crystal & symmetry & case & functional & remark & result \\
\hline
Al₃Sc (scandium trialuminide) & Pm-3m, #221 & Si substituting for Sc, element-rich limits at μi = μi(pure element) or where a vacancy formation energy reaches zero, other compounds neglected & RPBE on r²SCAN geometries & not checked against measurements & dissolution energy of Si from bulk Si (Al-rich) 1.30 eV; dissolution energy of Si from bulk Si (Sc-rich) 3.04 eV \\
La substituting for Hf paired with an O vacancy at the 180° domain wall on (010) in polar orthorhombic (Pca2₁) Hf₀.₅Zr₀.₅O₂ & - & tetragonal pattern: kept, polar layers: in register, cation order: alternating planes along c, defect charge: +1, positions in nonpolar parent cell: (0, 0, 0) and (-0.25, -0.25, 0.25), O site coordination: 3, wall area per defect: 53 Å² & r²SCAN+rVV10 & the defect changes its form as the wall passes & distance from La to its nearest bonded neighbor at the lowest-energy domain-wall site 2.28 Å; net Bader charge of La at its preferred position at the wall 2.12 e \\
AlN(10-10) surface with each top-layer Al capped by one NH₂ and each top-layer N by one H & - & cell's unreacted N-H bonds (12, held in place) around the step N-H* + SiMe3(NMe2) → N-SiMe3* + HNMe2, lateral cell size 0.9 nm² & PBEsol Born charges & not checked against measurements; the product may have lower forms; rough, from few k-points & total infrared stretching intensity after the reaction step, polarised perpendicular to the surface 92 km/mol \\
bare cobalt(0001) & - & tetrakis(dimethylamido)hafnium adsorbed on a full inhibitor layer of (dimethylamino)trimethylsilane (bound by SiMe3(NMe2) → SiC5H14N* + ½ H2; 2.0 per nm²), lateral cell area: 1.47 nm² & optB88-vdW//r²SCAN+rVV10 & not checked against measurements & adsorption energy for molecular (undissociated) adsorption, negative if favorable -1.10 eV \\
bare GaN(10-10) & - & ordered monolayer of the thiol C12H26S (R-SH → RS* + H*, R = dodecyl, H* on a surface anion), 3.04 molecules per nm², 1 per cell & BEEF-vdW on rev-vdW-DF2 geometries & not checked against measurements & reaction energy per molecule relative to the uncoated surface and gas-phase molecules (negative = favorable) -3.20 eV \\
clean α-Al₂O₃(0001) slab & - & W atom (bonded to 4 N, and to 2 O of the surface) of intact adsorbed W(NtBu)2(NMe2)2, surface coverage 0.73 nm⁻² & r²SCAN+rVV10 & - & shortest W-N bond distance 1.75 Å; longest W–N bond length 2.20 Å; shortest W–O_surf bond distance 2.40 Å; longest W–O(surf) bond length 2.66 Å; height relative to the topmost heavy atom of the surface before adsorption 2.1 Å \\
CCHCHO adsorbed on Ir(111) & - & - & r²SCAN+rVV10//rev-vdW-DF2 & the same calculation in rev-vdW-DF2 missed its lab check & formation energy relative to CH₄(g), H₂O(g) and H₂(g) 3.31 eV \\
cubic indium arsenide & F-43m, #216 & H in an interstitial position, charge state +1 & DFT (PBEsol) & the host's gap nearly or wholly closes in this functional; rough, as an atom is too loosely held to be harmonic & spring constant for stretching between hydrogen and the closest arsenic atom 13.2 eV/Å²; spring constant for stretching between hydrogen and the closest indium atom 0.7 eV/Å²; radial force constant kr between H and each of the 2nd to 4th closest neighbouring In atoms 0.0 eV/Å² \\